HZO (Pc), pair made of W incorporated on the Hf sublattice and a vacancy on the O sublattice, polar orthorhombic phase, Hf and Zr in alternate (001) planes, charge +1, spin 1/2, on the O site with 2 Hf and 2 Zr at a mean 2.19 Å, about C1 symmetry, nucleus: Zr with 6 O at 2.06 to 2.23 Å, 3.41 Å from the atom with the most spin / PBEsol on HSE06 geometries (remark: not checked against measurements) / quadrupole interaction constant eQV_zz/h for zirconium-91 -47.6 MHz
monoclinic ZrO2 (P21/c), Mg on Zr's site next to Ta on Zr's site, charge -2, spin 1/2, about C1 symmetry, nucleus: Zr with 7 O at 1.98 to 2.37 Å, 3.87 Å from the atom with the most spin / r2SCAN on HSE06 geometries (remark: not checked against measurements) / quadrupole interaction constant eQV_zz/h for zirconium-91 -31.5 MHz